orthorhombic GaBa<sub>2</sub>AsTe<sub>5</sub> (space group #62) was studied in r²SCAN+rVV10, where its atomic volume equals 34.9 A^3/atom. monoclinic Cr<sub>3</sub>O<sub>5</sub> (space group #15) was studied in r²SCAN+U, where its N(E<sub>F</sub>) equals 0.14 per eV per atom. Within HSE, cubic GdNaFr<sub>2</sub>I<sub>6</sub> (space group #225) is found to have a computed band gap of 3.96 eV. orthorhombic Co<sub>5</sub>Sr<sub>2</sub>B<sub>4</sub> (space group #69) was studied in r²SCAN, where its mean net atomic charge of Sr from Bader analysis equals 1.30 e, its mean net atomic charge of Co from Bader analysis equals -0.12 e and its mean net atomic charge of B from Bader analysis equals -0.50 e. Within HSE, Na3ScSb2Te6 (space group C2/m) is found to have a computed band gap of 1.58 eV. Mg4MnTe5 (space group I-4) was studied in r²SCAN+rVV10, where its mean net atomic charge of Mg from Bader analysis equals 1.60 e, its mean net atomic charge of Mn from Bader analysis equals 0.99 e and its mean net atomic charge of Te from Bader analysis equals -1.48 e. Within r²SCAN, Fe2Rh5Zn (space group I4/mmm) is found to have a N(E<sub>F</sub>) of 0.69 per eV per atom. Within r²SCAN, cubic Pd<sub>6</sub>Ce<sub>6</sub>P<sub>17</sub> (space group #217) is found to have a magnetization M of 0.22 μ_B/atom. orthorhombic CrK<sub>5</sub>Cl<sub>8</sub> (space group #65) was studied in r²SCAN+U+rVV10, where its magnetization M equals 0.21 μ_B/atom. tetragonal PtPd<sub>9</sub>Sb<sub>2</sub> (space group #123) was studied in r²SCAN, where its unscreened plasma frequency equals 2.90 eV, its root-mean-square Fermi velocity equals 3.04 ×10⁵ m/s, its interconnect figure of merit ρλ equals 19.9 ×10⁻¹⁶ Ω m², its lowest free-carrier plasma energy equals 2.78 eV, its highest plasma frequency ω<sub>p</sub> in any direction equals 3.13 eV and its ρ<sub>0λ</sub> along the best axis equals 17.3 ×10⁻¹⁶ Ω m². α-bismuth oxide (space group #14) was studied in r²SCAN, where its elastic modulus c<sub>11</sub> equals 108 GPa, its elastic modulus c<sub>12</sub> equals 47.0 GPa, its elastic modulus c<sub>13</sub> equals 47.4 GPa, its elastic modulus c<sub>22</sub> equals 60.9 GPa, its elastic modulus c<sub>23</sub> equals 21.7 GPa and its elastic modulus c<sub>33</sub> equals 134 GPa. monoclinic UY<sub>2</sub>Rb<sub>3</sub>Te<sub>6</sub> (space group #12) was studied in r²SCAN+rVV10 shifted to the HSE06 gap, where its static refractive index n(0) equals 2.42, its high-frequency relative permittivity equals 5.84, its index of refraction n for 589 nm light equals 2.37, its long-wavelength birefringence equals 0.191, its birefringence Δn at 589 nm equals 0.003 and its direct absorption edge (α = 1 μm⁻¹) equals 1.44 eV.